Calculated properties

At the HSE06 level, AlFe$_3$(100) (No. 139) (4.0 Å thick) (remark: doubtful: the run may have ended in a false, metastable or unconverged electronic or spin state) shows a net moment of 2.1 μB/atom.
According to HISS, U$_2$SbN$_2$(101) (No. 139) (3.6 Å thick) has a net moment of 0.7 μB/atom.
At the r2SCAN+rVV10 level, FeWV$_2$(110) (No. 225) (10.4 Å thick) (remark: doubtful) shows a net moment of 0.2 μB/atom.
At the PBEsol level, RuTi$_3$ (No. 225) shows a net moment of 0.3 μB/atom.
At the SOGGA level, Co$_{10}$Rh$_3$Ir$_3$ (No. 5) shows a net moment of 1.2 μB/atom.
At the r²SCAN level, the (11-20) surface of NaSmSe2 (R-3m) (4.2 Å film) shows a net moment of 1.2 μB/atom.
According to HSEsol, the (11-20) surface of TaFeGe (P63mc) (6.1 Å film) has a net moment of 0.9 μB/atom.
At the HSE06 level, PdPtFe$_2$ (No. 123) shows a net moment of 1.8 μB/atom.